Computed values

When a surface Hf atom (bonded to 7 O; 2.5 Å below the adsorbate-free surface's top heavy atom) beside intact adsorbed ZrCp(NMe2)3 on non-crystalline HfO2 carrying 6.7 OH per nm² of surface (coverage 0.84 per nm²) is calculated with PBEsol ΔSCF on r2SCAN+rVV10 geometries (remark: its lab check passed, but had no case like this; one small patch, and a learned potential made the glass; a bond of the surface opens; less sure for a transition metal in a compound), the hafnium 4f7/2 core-electron binding energy shift (ΔCEBE) from the same level in the substrate is 0.53 eV.

When hexagonal CdZrO3 with 4H stacking (stress-free, space group P1) is calculated with r2SCAN+rVV10 (remark: not checked against measurements; the 4H hexagonal cell's phonons weren't tested), the mean cadmium–ligand distance is 2.262 Å, the effective coordination number (ECoN) of Cd is 4.7, the mean zirconium–ligand distance is 2.099 Å and the effective coordination number (ECoN) of Zr is 5.8.

We ran r2SCAN meta-GGA on Pt on Si's site in α-quartz SiO2 (P3221) (net spin 1 μB at charge +1 and 2 μB at charge 0) (remark: the spin is unsure; a lower electronic state was found; such energies were too low in their lab check) and found that its Eem for electron capture at q = +1 (vertical, if radiative) is 4.54 eV and its vertical photoionisation energy for hole release from charge state +1 is 2.06 eV.

When a Ga atom (bonded to 5 O at 1.86 to 2.05 Å) in amorphous InGaZnO4 quenched at 270 K/ps (defect-free, quenched sample 4) is calculated with HSE06 on r2SCAN geometries (remark: such values missed their lab check; a learned potential made the glass), the ⁷¹Ga quadrupolar coupling constant C_Q is 7.8 MHz.

When an Al atom (bonded to 3 N of the surface) of reacted AlMe3 (split into Al (on N) and 3 × CH3 (on Si)) on bare β-Si3N4(0001) (coverage 0.67 per nm²) is calculated with PBEsol ΔSCF on r2SCAN+rVV10 geometries (remark: not checked against measurements; the surface is metastable, as it has a lower form; other products may be lower), the Al 2p3/2 XPS binding energy relative to that of Al with 3 C neighbours in trimethylaluminium vapour is 0.83 eV.

When a Cl atom (bonded to Si; one of 2 alike) of intact adsorbed SiHCl3 on non-crystalline Al2O3 carrying 7.2 OH per nm² of surface (coverage 0.90 per nm²) is calculated with r2SCAN ΔSCF on r2SCAN+rVV10 geometries (remark: not checked against measurements; one small patch, and a learned potential made the glass; the surface is metastable, as it has a lower form; at best metastable, as a reacted form is lower; a bond of the surface opens), the Cl 2p3/2 core-electron binding energy shift (ΔCEBE) relative to Cl bound to Si in an isolated SiHCl3 molecule is -1.76 eV, the Cl 2p3/2 initial-state shift vs. Si-bound Cl in SiHCl3(g) is -0.85 eV and the Cl 2p3/2 final-state shift (screening part only) vs. Si-bonded Cl in SiHCl3(g) is -0.91 eV.

We ran a collision-limit estimate on PBE0-D3(BJ) on the gas-phase reaction GaF2Cl → GaF2 + Cl (remark: not checked against measurements) and found that its log10(k∞,max/s⁻¹) at 200 °C is -26.9, its log10(k∞,max/s⁻¹) at 300 °C is -19.3 and its log10(k∞,max/s⁻¹) at 400 °C is -14.0.

When an F atom (bonded to C; F-C 1.38 Å; one of 2 alike) of intact adsorbed hexafluorobutadiene on bare Ru(0001) surface (coverage 0.99 per nm²) is calculated with r2SCAN on r2SCAN+rVV10 geometries, the Bader charge on F in the ground state is -0.65 e, the net Bader charge of the core-ionized fluorine atom, core-hole charge included is 0.03 e, the ΔN_Bader of the adsorbate (core-hole state minus ground state, overestimates charge transfer) is 0.75 and the max–min spread in initial-state F 1s chemical shifts among like atoms is 0.32 eV.

When N2 on the Al-terminated (110) surface of Al3Ti is calculated with rev-vdW-DF2 (remark: this method missed its lab check on binding energies), the ΔG of adsorption at 200 °C and a pressure of 10 Pa, harmonic adsorbate model is 0.47 eV, the ΔG of adsorption at 300 °C and a pressure of 10 Pa, harmonic adsorbate model is 0.72 eV and the ΔG of adsorption at 400 °C and a pressure of 10 Pa, harmonic adsorbate model is 0.97 eV.

We ran DFT (PBEsol) on Mg/Ta co-substituted wurtzite AlN with cation-site fractions of 16.7% Mg and 8.33% Ta (stress-free, one quasi-random Al36Mg8Ta4N48 cell) (remark: the same calculation in r2SCAN+rVV10 missed its lab check) and found that its electromechanical coupling coefficient k_t² is 12.3 %.

We ran r2SCAN+rVV10 on the etch step (*Si)3Si(CH3) + HF(g) → (*Si)3SiF + CH4(g) (HF replacing CH3) on CH3-passivated Si(111) with one CH3 per outermost Si atom (1.15 nm² cell) and found that its vibrational zero-point correction to ΔE‡ with respect to the pre-reaction adsorption complex is -0.06 eV, its ZPE correction to the transition-state energy relative to the separated reactants is -0.02 eV, its ZPE correction to E_ads (before reaction) is 0.04 eV and its zero-point contribution to ΔE_rxn from separated reactants to separated products is 0.03 eV.

We ran LAK on r2SCAN geometries on an O atom (bonded to 3 In and 1 Zn; 3.63 Å from the defect) at an O vacancy (charge +2; the missing O was bonded to 1 In and 3 Zn; nearest metals Zn at 2.2 Å, In at 2.3 Å, Zn at 2.5 Å, Zn at 2.5 Å and Zn at 3.4 Å) in amorphous In-Ga-Zn oxide (In:Ga:Zn = 3:1:2) (remark: such values missed their lab check; a learned potential made the glass) and found that its ¹⁷O QCC (C_Q) is 1.32 MHz.

We ran r2SCAN+rVV10 on a full inhibitor layer of butylamine (bound by BuNH2 → C4H10N* + ½ H2) on pristine W(110) (1.48 nm² cell, 6.1 molecules per nm²) (remark: this form may be reached only by further steps) and found that its mean surface-adsorbate N-W bond length is 2.20 Å, its mean charge of a molecule's largest adsorbed fragment from Bader analysis is -0.59 e and its change in the cell's dipole moment from the uninhibited surface (positive if its positive end points outward) is 1.90 e Å.

When aqueous-phase rupture of the Si–O linkage in SiF3-OGe(OH)3, a cluster mimicking the oxide on SiGe, by the HF2⁻ anion (3 further explicit waters, etchant at 1 mol/L, associative path) is calculated with ωB97M-V/C-PCM//B3LYP-D4 (remark: this method missed its lab check; the change with temperature is unreliable), the log10 of the per-bond transition state theory rate in s⁻¹ at 80 °C in 1 M etchant is 8.8.

When NbCl4(OH2)⁺ formation from gas-phase NbCl5(OH2) (e⁻ + NbCl5(OH2) → NbCl4(OH2)⁺ + Cl + 2e⁻) is calculated with ωB97M-V//ωB97X-D3(BJ) (remark: not checked against measurements), the thermodynamic threshold energy at 0 K is 10.34 eV.

We ran PBEsol ΔSCF on r2SCAN+rVV10 geometries on a Cl atom (bonded to Si, and to Ni of the surface) of intact adsorbed SiMe3Cl on pristine (010) facet of Pnma NiSi (smallest lattice constant b) (coverage 0.89 per nm²) (remark: its lab check passed, but had no case like this; the thin slab distorts; the surface is metastable, as it has a lower form; at best metastable, as a reacted form is lower) and found that its Cl 2p3/2 binding energy (referenced to the Fermi level, calibrated to one measured line) is 199.89 eV.

When a surface Mo atom (bonded to 2 O and 10 Mo, and to O of the adsorbate; 1.1 Å below the adsorbate-free surface's top heavy atom) beside reacted HCOOH (split into CHO2 (on Mo) and H (on O)) on p(2×1)-O/Mo(110) (0.5 ML, threefold hollow) (coverage 0.89 per nm²) is calculated with r2SCAN on r2SCAN+rVV10 geometries (remark: other products may be lower), the Bader charge on Mo in the ground state is 0.72 e and the net Bader charge of the core-ionized molybdenum atom, core-hole charge included is 0.26 e.

When TiO2(110) (rutile, initially clean) + 2.6 HCl(ads) per nm² (1.15 nm² cell) is calculated with r2SCAN+rVV10 (remark: sensitive to the slab's thickness), the number of back bonds broken in the simulation cell is 0.0.

When the gas-phase dissociative electron attachment e⁻ + LuBr2 → LuBr + Br⁻ is calculated with B2GP-PLYP-D3(BJ)//ωB97X-D3(BJ) (remark: not checked against measurements), the thermodynamic threshold energy at 0 K is 0.52 eV.

We ran HSE06+D3(BJ) on an O vacancy near the interface of amorphous SiO2 on one-layer MoS2 (2.5 Å into the amorphous SiO2 from interface 1, total charge 0, reaction: Si-Si + H2O → Si-OH + H-Si) (remark: one path at one site in one model; the reactants have a lower arrangement; not checked against measurements) and found that its initial-state energy relative to the isolated neutral site and gas-phase H2O is -0.54 eV.

When LiPd2Sn (Fm-3m) is calculated with RPBE (remark: not checked against measurements; the lattice has imaginary phonons at 295 K in one or more functionals), the electron-phonon coupling constant λ is 0.435, the transport electron-phonon coupling constant λtr is 0.489 and the ω_log is 8.40 meV.

We ran RPBE on tantalum (Ta) (Im-3m) (in uniaxial strain normal to (111), lateral lattice held) and found that its true tensile stress at 18% strain is 25.9 GPa, its true tensile stress at 21% strain is 27.7 GPa and its true tensile stress at 24% strain is 29.2 GPa.

When S at the coincidence interface of Ru(0001) with Al-terminated α-Al2O3(0001) (one solute atom per 0.76 nm², matched at 3:1 surface cells, rotated by 30°, Al2O3 strained by -1.6% and -1.6%) is calculated with r2SCAN meta-GGA (remark: not checked against measurements; an idealized interface, with no sites tried inside the Al2O3; the cell's two interfaces act on each other across the thin layer; a lower structure may exist), the solute binding energy at the most stable site relative to a substitutional site in bulk Ru, negative if bound is -1.72 eV.

We ran r2SCAN+rVV10 on Zr-site Mn in free-standing 1T-ZrS2 single layer (remark: such values missed their lab check) and found that its charge-state transition level (+2/0) referenced to the VBM is -0.26 eV, its charge-state transition level (+2/0) under the CBM is 1.80 eV and its defect level ε(+2/0) with respect to the vacuum level is -7.06 eV.

When the gas-phase reaction cyclo[C(CH3)(SiH3)CHCHCHCH] → MeCp + SiH3 is calculated with optB88-vdW//PBE0-D3(BJ), the reaction enthalpy at 298 K is 257.4 kJ/mol.

We ran PW6B95-D3(BJ)//ωB97X-D3(BJ) on the gas-phase metathesis of SiH3N(CH3)2 with Zn(C2H5)2 yielding SiH2(CH2CH3)(N(CH3)2) and ZnH(C2H5) (remark: not checked against measurements) and found that its activation enthalpy at 298 K relative to the separated reactants on the singlet surface is 76.8 kJ/mol.

We ran r2SCAN + spin-orbit coupling on YPdSi (Pmmn) (r2SCAN structure, axes a < c < b) and found that its specific Sharvin conductance, (001) plane is 0.198 ×10¹⁵ S/m², its specific Sharvin conductance, (100) plane is 0.382 ×10¹⁵ S/m², its specific Sharvin conductance, (010) plane is 0.261 ×10¹⁵ S/m², its specific Sharvin conductance, (110) plane is 0.369 ×10¹⁵ S/m², its specific Sharvin conductance, (101) plane is 0.345 ×10¹⁵ S/m² and its specific Sharvin conductance, (011) plane is 0.234 ×10¹⁵ S/m².

When Nb on Hf's site beside a vacancy of S in free-standing monolayer 1T-HfS2 is calculated with HSE06 hybrid DFT (remark: the carrier is lower when delocalised; such values missed their lab check), the charge-state transition level (0/−1) referenced to the VBM is 2.45 eV, the charge-state transition level (0/−1) under the CBM is -0.27 eV and the defect level ε(0/-1) with respect to the vacuum level is -4.61 eV.

We ran r2SCAN meta-GGA on a Ga atom (neighbours O at 1.80, 1.82 and 1.86 Å; H at 1.68 Å; nearest metal Zn at 2.88 Å; 1.68 Å from the defect) at an O vacancy holding one H (charge +1; as H on metal; the missing O was bonded to 1 In, 1 Ga and 2 Zn; nearest metals Zn at 1.9 Å, Ga at 1.9 Å, In at 2.2 Å, Zn at 2.4 Å and In at 3.4 Å) in amorphous In-Ga-Zn-O (In:Ga:Zn = 1:1:2) (remark: not checked against measurements; a learned potential made the glass; without the cell's charged background, about 0.2 eV higher per unit of positive charge; with the core hole its sign may differ) and found that its Ga 1s binding energy shift in the initial-state approximation, relative to the Ga mean in the pristine film is 0.23 eV and its change in the atom's initial-state Ga 1s binding energy on introducing the defect is 0.42 eV.

When V_O–V_Zr in monoclinic zirconia (charge -3, spin 1/2, on the O site with 3 Zr at a mean 2.09 Å, about C1 symmetry, nucleus: Zr with 6 O at 2.04 to 2.26 Å, with the most spin) is calculated with r2SCAN on HSE06 geometries (remark: hardly checked against measurements for such a metal; much of the isotropic part may be the PAW potential's error; the isotropic part is numerically unsure by about 3 MHz; the orbital term is left out, and may be large; the isotropic part lacks core polarization; in a test radical the isotropic part was over 25% off the all-electron value), the isotropic component of the ⁹¹Zr hyperfine tensor is -97.5 MHz.

When [Ge(C4H4O6)(OH)2(H2O)] in aqueous solution (trigonal bipyramidal, singlet, ligand bound by 1 alcohol O and 1 carboxyl O, protonated at alcohol O and carboxyl O; ligand, in any protonation state: L-tartrate) is calculated with B3LYP-D4/C-PCM with no outer waters, the O–H bond length of the H with the most positive partial charge is 0.975 Å, the ZPVE is 384.3 kJ/mol and the germanium coordination number (CN) is 5.

When the reaction SiH4(g) → SiH3* + H* (dissociative adsorption; SiH3 goes to the C atom and H to the Si atom) at an atom of a step's edge and a top atom bonded to it (bare Si and bare C) on otherwise H-covered 4H-SiC(000-1) with bilayer steps (2.62 nm² cell) is calculated with rev-vdW-DF2//r2SCAN+rVV10 (remark: r2SCAN+rVV10 missed its lab check on barriers), the activation barrier relative to the adsorbed state is 0.22 eV, the ΔE‡ measured from the infinitely separated reactants is -0.11 eV, the reverse activation energy is 2.83 eV and the overall barrier height, largest energy difference between any state and a later, higher one is 0.22 eV.